DFT results

[r2SCAN+rVV10 on r2SCAN geometries] cubic titanium nitride TiN (space group Fm-3m, No. 225), (100) cleavage with H occupying interstitial sites on the fracture plane, H at 2.79 atoms per nm² = 1 per 4 primitive cells of the plane, no net charge, fracture between atomic planes spaced 2.12 Å, Ti+N-terminated on both sides (remark: not checked against measurements): change in the rigid work of separation per H atom (from the pure crystal's) = -1.00 eV, peak traction (in rigid separation, estimated at r2SCAN's peak opening) = 29.4 GPa, relative change in the peak traction (from the pure crystal's, estimated at r2SCAN's peak opening) = -13.5 %